compound; symmetry; functional; least vertical distance from the electrons' band to the next, near its edge, in HSE06 [eV]
Ag2BeSiO4; C2221; HSE06; 3.31